Compound  Case  Functional  Shortest N-Y bond length between adsorbate and surface [angstrom]  Shortest H-Y bond length between adsorbate and surface [angstrom]  Shortest Si-O bond length between adsorbate and surface [angstrom]  Largest change in Si-H bond length on adsorption [angstrom]  Largest change in Si-N bond length on adsorption [angstrom]  Largest change in C-N bond length on adsorption [angstrom]
SiH3(NiPr2) on the clean bixbyite Y2O3(111) surface  0.52 intact molecules per nm²  r2SCAN+rVV10  2.77  2.28  1.70  0.191  0.103  0.024